Computed values

formula; space group; measured; method; result
MgRa2; I4/mmm, tetragonal; -; DFT-r2SCAN; "volumetric mass density 4.76 g/cm^3; decomposition energy (negative if stable) 35 meV/atom; crystal binding energy relative to isolated atoms 1.52 eV atom⁻¹; DOS(E_F) 0.97 per eV per atom"
CaTe3; P4/mmm, tetragonal; -; r2SCAN+rVV10; "volumetric mass density 5.44 g/cm^3; crystal binding energy relative to isolated atoms 3.32 eV atom⁻¹; DOS(E_F) 0.289 per eV per atom"
Au2K3NaP2; Pm, monoclinic; -; r2SCAN+rVV10; "volumetric mass density 4.78 g/cm^3; decomposition energy (negative if stable) 20 meV/atom; crystal binding energy relative to isolated atoms 2.88 eV atom⁻¹"
Ca2Nb2O7; Cc; Ca2Nb2O7 (phase not stated): density = 4.39 g/cm³; DFT-r2SCAN; "volumetric mass density 4.39 g/cm^3; crystal binding energy relative to isolated atoms 6.52 eV atom⁻¹"
C4LiTa3; Pm-3m, cubic; -; DFT-r2SCAN; "volumetric mass density 11.52 g/cm^3; decomposition energy (negative if stable) 217 meV/atom; crystal binding energy relative to isolated atoms 7.31 eV atom⁻¹; DOS(E_F) 0.34 per eV per atom"
Cd2InSr; P4/mmm, tetragonal; -; DFT-PBEsol; "volumetric mass density 6.68 g/cm^3; DOS(E_F) 0.61 per eV per atom"
potassium aluminum sulfate (KAl(SO4)2); P-3, trigonal; KAl(SO4)2 (P321): density = 2.75 g/cm³; DFT-r2SCAN; "volumetric mass density 2.78 g/cm^3; decomposition energy (negative if stable) -34 meV/atom; crystal binding energy relative to isolated atoms 4.82 eV atom⁻¹"
In3MgPd4; Im-3m, cubic; -; DFT-r2SCAN; "volumetric mass density 9.68 g/cm^3; decomposition energy (negative if stable) -1 meV/atom; crystal binding energy relative to isolated atoms 3.81 eV atom⁻¹; DOS(E_F) 0.34 per eV per atom"